Within HSE06 ΔSCF on r2SCAN geometries, nitrogen at the oxygen position complexed with yttrium at the lanthanum position in A-La2O3 (charge -1, on the O site with 6 La at 2.73 Å, atom: Y with 6 O at 2.24 to 2.83 Å and 1 N at 2.60 Å, part of the defect) (remark: such values missed their lab check, which had only other elements) is found to have an Y 3d core-level shift with respect to Y_La in the 0 charge state of -0.36 eV.
the oxidation of the Si–Si bond in the silicon cluster model Si(SiH3)F2-SiH3 by HO2⁻ in aqueous solution (6 further explicit waters, etchant at 1 mol/L, multistep oxidation) was studied in LC-ωPBE-D3(BJ)/SMD//B3LYP-D4 (remark: this method missed its lab check; the change with temperature is unreliable; another of the molecules may react from a side branch more easily), where its log10 of the Eyring rate constant per bond (s⁻¹) at 80 °C and 1 M etchant equals 5.8.